When Co on La's site in hexagonal La2O3 (P-3m1) (charge -2, spin 1, about C1 symmetry, nucleus: Co with 3 O at 1.91 to 2.29 Å and 2 La at 3.08 to 3.10 Å, part of the defect and with the most spin) is calculated with PBEsol on HSE06 geometries (remark: not checked against measurements), the e²Qq/h (⁵⁹Co) is 69.7 MHz.
We ran r²SCAN+rVV10 on the ligand transfer O* + CCl4 → O-CCl3* + Cl*, which hands Cl to a top Y atom (originally bonded to 5 O) on bare bixbyite Y2O3(111) surface (cell area 1.94 nm²) (remark: the ligand ends on another atom) and found that its zero-point correction to ΔEr, infinitely separated reactants to product is 0.04 eV.
When an O atom (bonded to 1 Ga and 2 Zn; 3.22 Å from the defect) at an O vacancy holding one H (charge -1; as H on metal; the missing O was bonded to 1 Ga and 3 Zn; nearest metals Zn at 1.7 Å, Zn at 1.9 Å, Ga at 2.2 Å, Zn at 2.6 Å and Ga at 3.2 Å) in non-crystalline Ga-Zn oxide of metal composition Ga:Zn = 1:1 is calculated with HSE06 on r²SCAN geometries (remark: such values missed their lab check; a learned potential made the glass; metals trap two of the electrons), the electric quadrupole coupling constant C_Q of the O-17 nucleus is 5.46 MHz.
When the band of the bend of OH bonded to Si (mixed with the motion of the slab's own bonds; the higher in wavenumber of 2 such; one mode per cell) at the reacting site before the step O-H* + SiPh(OMe)3 → O-SiPh(OMe)2* + MeOH on amorphous SiO2 with a surface OH density of 4.1 nm⁻² (simulation cell of 1.5 nm²) is calculated with r²SCAN+rVV10 (remark: one small patch, and a learned potential made the glass; less sure, as it couples to atoms that were held), the fraction of the band's vibrational character from the assigned motion is 66 %.
We ran HSE06 on r²SCAN+rVV10 geometries on La- and Ta-codoped o-Hf0.5Zr0.5O2 (Pca2₁), La at 6.25% and Ta at 6.25% of the cation sublattice (uniform switching with polar-spacer interchange, (001) film, ε_biax = +2%, one quasirandom Hf14Zr14La2Ta2O64 cell) and found that its computed energy band gap (at the transition state) is 5.4 eV.
We ran ωB97X-V on the transition state of the gas-phase ligand exchange MoF6 + Ga(CH3)3 → Mo(CH3)F5 + Ga(CH3)2F (singlet path) and found that its Ga···F separation in the nascent bond is 2.12 Å and its MBO of the forming Ga–F bond is 0.18.
We ran PBEsol at r²SCAN's lattice on the N–N complex (N_i–N_i) in wurtzite aluminium nitride (P6_3mc) (charge -2, Cs symmetry, local vibrational mode: the highest of 2) and found that its harmonic frequency is 1034 cm⁻¹.
We ran r²SCAN+rVV10 on polar orthorhombic HfO2 (space group 29) with cation-site Ba at 6.25% and compensating O vacancies on 3.12% of the O sublattice (0% biaxially strained (111) film, disorder represented by a single Hf30Ba2O62 SQS, concerted polarization flip via Pbcm as the oxygens pass between cations from one side of their plane to the other) and found that its volume per cation site at the transition state is 33.33 Å3 and its computed energy band gap (at the transition state) is 4.1 eV.
When the third transition state in the aqueous cleavage of the Si-N bond of Si(OSiH3)3-NHSiH3 (a cluster model of silicon oxynitride) by H2F3⁻ (3 further explicit waters, etchant at 1 mol/L, associative path; at this point: Si-N breaks) is calculated with ωB97M-V/SMD//B3LYP-D4, the Wiberg bond index of the Si–N bond to the leaving group is 0.17, the net atomic charge of the silicon centre from intrinsic atomic orbitals is 1.95 e and the partial charge on the leaving nitrogen from intrinsic atomic orbital analysis is -0.97 e.
When the band of the antisymmetric deformation of BH3 bonded to Si (the higher in wavenumber of 2 such; one mode per cell) at the reacting site after the step B2H6(g) → BH3* + BH3(g) (at two neighbouring top atoms (bare Si and bare Si)) on otherwise H-covered Si(111) (1.2 nm² cell) is calculated with rev-vdW-DF2 (remark: not checked against measurements; the product may have lower forms), the infrared intensity per cell for polarization perpendicular to the surface is 0.1 km/mol.
When the reaction Ru(hfac)2(CO)2* → Ru(hfac)(CO)2* + hfac* on Ru(0001) precovered with 5.0 H per nm² (1.59 nm² cell, hfac: hexafluoroacetylacetonate) is calculated with rev-vdW-DF2 (remark: this method missed its lab check on clean surfaces' barriers; the search may have missed a lower arrangement of the layer; the clean surface was searched harder than the layer; DFT didn't follow the whole path; the clean surface's value is doubtful; it binds differently on the clean surface), the transition-state energy relative to that on the clean surface, both referenced to the gas phase is -0.24 eV.
When Te on S's site in Ge4SeS3 (P-1) (an ordered alloy, on the 2i site with 3 Ge neighbours at a mean 2.43 Å) is calculated with hybrid DFT (HSE06), the only stable charge state q is 0.00 e.